First-principles data

crystal	space group	theory	remark	formation energy [eV/atom]	lab value
Hf3TiIr6 intermetallic	Amm2	SG4	-	-0.63	-
MoGa intermetallic	Pm-3m	rSCAN	doubtful: it includes the strain energy of another functional's geometry	0.18	-
Cd5ZnS2Te4	P3m1	HSE06 hybrid DFT	-	-0.61	-
Rh2I5Br	Cm	r2SCAN meta-GGA	doubtful: it includes the strain energy of another functional's geometry	-0.57	-
NbTa2SiC4	P3m1	DFT (PBEsol)	-	0.04	-
Cd8SeTe7	Pmm2	DFT (PBEsol)	-	-0.40	-
lead tin mercury telluride (Pb2SnHgTe4)	R-3m	DFT (PBEsol)	-	-0.25	-
AgIn3As2Te2	P-4m2	r2SCAN meta-GGA	-	-0.37	-
Ba2AgIn7 intermetallic	P-4m2	MS0	doubtful: it includes the strain energy of another functional's geometry	-0.47	-
CoPt4Ni3 intermetallic	I4/mmm	DFT (PBEsol)	-	-0.09	-
AlAsO4	P1	DFT-LDA	doubtful: it includes the strain energy of another functional's geometry	-2.01	AlAsO4 (P3121): formation enthalpy -1431.1 kJ/mol (298.15 K)
Mg3RuPd2InPb2	Amm2	BEEF-vdW	-	-0.21	-
RuCo2NiRhAl5	Amm2	r2SCAN meta-GGA	-	-0.74	-
FrAg3S2	P-3m1	DFT (PBEsol)	-	-0.41	-
Al7Sb5As2	R3m	r2SCAN+rVV10	doubtful: it includes the strain energy of another functional's geometry	-0.30	-
BaMgAu intermetallic	P-62m	HSE06 hybrid DFT	doubtful: it includes the strain energy of another functional's geometry	-0.52	-
C6ClI2N3O6	C2	DFT-LDA	doubtful: it includes the strain energy of another functional's geometry	-0.18	-
Hf2Ti2N	Cmmm	DFT (PBEsol)	-	-0.79	-
Ga5SiTe4	I4/m	r2SCAN meta-GGA	-	-0.11	-
Ta4Ni	Fmmm	MACE-MPA-0 (machine-learned potential)	-	-0.06	-
Tl2PdF3I	Amm2	r2SCAN meta-GGA	-	-1.47	-
sodium strontium lanthanum bromide (NaSrLaBr6)	P3	optB88-vdW	doubtful: it includes the strain energy of another functional's geometry	-2.59	-
Ga8As3Sb5	R3m	OFR2	doubtful: it includes the strain energy of another functional's geometry	-0.23	-
calcium lithium phosphide (CaLi4P2)	R-3m	DFT (PBEsol)	-	-0.85	-